Computed values

Task: estimate the transition-state theory on rev-vdW-DF2//r2SCAN+rVV10 result for the reaction [C2H5S]* + Ru(EtCp)2 → EtCp* + [C2H5S]Ru(EtCp) (Ru(EtCp)2 = bis(ethylcyclopentadienyl)ruthenium) at a full inhibitor layer of ethanethiol (bound by EtSH → C2H5S* + ½ H2; 6.1 per nm²) on bare Cu(111) slab (1.48 nm² supercell, gas pressure 10 Pa) (remark: not checked against measurements; a higher saddle may lie on the way; a surface atom is drawn up, over an unknown barrier; an inhibitor lifts off the surface, over an unknown barrier; from a constrained structure, not a true saddle; with estimated vibrations).
Answer: log10 of the reactive uptake coefficient at 250 °C -38.1